Calculations on Zn on Al's site in GaAl2P3 (Cc) with a hydrogen-like model (on r2SCAN's band mass) (remark: a hydrogen-like estimate) yield a defect's acceptor level, above the valence-band top of 0.08 eV and a defect's deepest level, from the nearer band edge of 0.08 eV. Calculations on an interstitial Cu atom in Bi2ZnSr (I4/mmm) with r2SCAN+rVV10 yield a binding energy of one added Cu atom of -0.21 eV, a volume that one added Cu atom takes up of 7.3 Å³ and a change of the cell's net moment with one Cu atom added of 0.00 μB. With DFT-HSE06, we obtain for Ga27As26N (P1) a calculated band gap with spin-orbit coupling of 0.96 eV. With optB86b-vdW, we obtain for PdTeSe (P3m1) a volume of 22 Å³/atom. Calculations on Pt8V (I4/mmm) (face: (0 0 1)) with r2SCAN+rVV10, with faces that a learned potential relaxed and DFT didn't yield a formation energy of a 5 nm particle, from slabs that a learned potential relaxed and DFT didn't of -0.006 eV per atom. With the study of a defect (r2SCAN+rVV10, against HSE06's band edges), we obtain for an interstitial Fe atom in ordered Bi2Se0.5S2.5 (C2/m) a defect's formation energy in mid-gap, under the growth that favours it of -1.77 eV and an interstitial's formation energy in mid-gap, from its element of -2.08 eV. With r2SCAN+rVV10, we obtain for Ga3Os (P42/mnm) a bulk modulus of 140 GPa. With HSE06, as a correction to r2SCAN+rVV10, we obtain for the (110) surface of CuZn2GaTe4 (I-42m) an ionisation energy by HSE06 of 5.36 eV and an electron affinity by HSE06 of 3.60 eV.